Calculated properties

According to HSE06 (partly with r2SCAN force constants) + T-matrix and Boltzmann transport, Al on Zr's site in monoclinic ZrO2 (P21/c) (charge -1, no free-carrier scattering, 1e20 defects/cm³, 300 K, relaxation-time approximation) (remark: the same calculation in r2SCAN missed its lab check on dopants that give free carriers; the defect's scattering is probably a little low; the host's anharmonic force constants fit less well than usual) has a phonon mean free path (below which 50% of the heat is carried) of 25 nm.